Calculated properties

Within LAK on r2SCAN geometries, a Zn atom (bonded to 4 O and 1 H; to 4 O without the defect; 1.90 Å from the defect) at interstitial H (charge -1; as H on metal; nearest metals Zn at 1.8 Å, Zn at 1.9 Å, In at 2.1 Å, Zn at 2.9 Å and Zn at 3.0 Å) in amorphous InZnO_x (In/Zn = 1/3) (remark: such values missed their lab check; a learned potential made the glass; usually not the lowest form at this charge; the sign means little, as η is near 1) is found to have a quadrupole coupling C_Q of ⁶⁷Zn of 10.8 MHz.

Within HSE06 on r2SCAN geometries, a Zn atom (bonded to 4 O; 3.20 Å from the defect) at an O vacancy holding one H (charge +1; as H on metal; the missing O was bonded to 4 Zn; nearest metals Zn at 1.9 Å, Zn at 2.0 Å, Zn at 2.0 Å, Zn at 2.8 Å and Zn at 3.1 Å) in amorphous InZnO_x (In/Zn = 1/5) (remark: such values missed their lab check; a learned potential made the glass) is found to have a quadrupole coupling C_Q of ⁶⁷Zn of 17.0 MHz.

A Zn atom (bonded to 3 O at 1.85 to 2.01 Å) in melt-quenched amorphous InGaZnO4 (quench rate 270 K/ps) (defect-free, quenched sample 1) was studied in HSE06 on r2SCAN geometries (remark: such values missed their lab check; a learned potential made the glass), where its quadrupole coupling C_Q of ⁶⁷Zn equals 50.7 MHz.

A Zn atom (bonded to 4 O; 2.56 Å from the defect) at interstitial H (charge -1; as a hydroxyl; nearest metals Zn at 2.6 Å, Ga at 2.6 Å, Ga at 2.7 Å, In at 3.3 Å and In at 3.3 Å) in amorphous InGaZnO_x (In/Ga/Zn molar ratio 1/3/2) was studied in LAK on r2SCAN geometries (remark: such values missed their lab check; a learned potential made the glass; metals trap two of the electrons, and in HSE06 such forms are almost never as stable as charge +1), where its quadrupole coupling C_Q of ⁶⁷Zn equals -21.4 MHz.

A Zn atom (bonded to 4 O; 3.96 Å from the defect) at an O vacancy (charge 0; the missing O was bonded to 4 Zn; nearest metals Zn at 1.7 Å, Zn at 1.9 Å, Zn at 1.9 Å, Zn at 3.0 Å and In at 3.4 Å) in amorphous InGaZnO_x (In/Ga/Zn molar ratio 1/1/4) was studied in HSE06 on r2SCAN geometries (remark: such values missed their lab check; a learned potential made the glass), where its quadrupole coupling C_Q of ⁶⁷Zn equals 23.3 MHz.

A Zn atom (bonded to 3 O; 3.81 Å from the defect) at an O vacancy (charge 0; the missing O was bonded to 2 Ga and 1 Zn; nearest metals Ga at 1.3 Å, Ga at 1.7 Å, Zn at 2.3 Å, Ga at 3.1 Å and Zn at 3.1 Å) in amorphous InGaZnO_x (In/Ga/Zn molar ratio 1/3/6) was studied in LAK on r2SCAN geometries (remark: such values missed their lab check; a learned potential made the glass), where its quadrupole coupling C_Q of ⁶⁷Zn equals 56.2 MHz.

Within LAK on r2SCAN geometries, a Zn atom (bonded to 4 O at 1.93 to 2.11 Å) in amorphous Ga-Zn oxide (Ga:Zn = 1:2) (defect-free, quenched sample 2) (remark: such values missed their lab check; a learned potential made the glass) is found to have a quadrupole coupling C_Q of ⁶⁷Zn of 22.2 MHz.

Within r²SCAN, a Zn atom (bonded to 5 O; 3.48 Å from the defect) at interstitial H (charge +1; as a hydroxyl; nearest metals Ga at 2.4 Å, Ga at 2.5 Å, Ga at 2.8 Å, Ga at 2.8 Å and In at 3.2 Å) in amorphous InGaZnO_x (In/Ga/Zn molar ratio 2/3/1) (remark: such values missed their lab check; a learned potential made the glass) is found to have a quadrupole coupling C_Q of ⁶⁷Zn of 25.0 MHz and a field-gradient asymmetry η of 0.60.